Simulation summary

1. Ru(0001) with a quarter monolayer of atomic oxygen adsorbed at hcp hollows in a (2×2) arrangement, N atom (bonded to 2 C and Si) of intact adsorbed SiMe3(NMe2), coverage = 0.99/nm2: RPBE ΔSCF on r²SCAN+rVV10 geometries (remark: its lab check passed, but had no case like this) core-level N 1s binding energy (from the Fermi level, calibrated to one measured line) 398.41 eV
2. β-Si3N4 (0001) facet functionalized with NH2 at 6.0/nm² and NH at 6.0/nm², N atom (in AlCl2H5HfN3; bonded to H, Al and Hf; donating an H bond to N) of the adsorbed product of the step Hf-N-H* + AlCl3 → Hf-N-AlCl2* + HCl (earlier: HfCl4 binds at N-H and loses Cl as HCl, then NH3 replaces the grafted group's Cl with NH2, releasing HCl (three times)), coverage = 0.67/nm2: r²SCAN ΔSCF on r²SCAN+rVV10 geometries (remark: its lab check passed, but had no case like this; the product may have lower forms) core-level N 1s binding energy (from the vacuum level of the adsorbate-free surface, calibrated to one measured line) 399.65 eV, core-level N 1s binding-energy shift (relative to the substrate's own line) -0.77 eV, initial-state part of the N 1s shift (relative to the substrate's own line) -0.81 eV, final-state (screening) part of the N 1s shift (relative to the substrate's own line) 0.04 eV